HSE06 run on O vacancy with added F near the amorphous SiO₂/amorphous InGaZnO₄ interface, 6.4 Å into the a-InGaZnO₄ from interface 1 (remark: one site in one model; not checked against measurements) finished: energy gain on capture of a free F atom (positive if bound) without change of the charge state +1 = 5.91 eV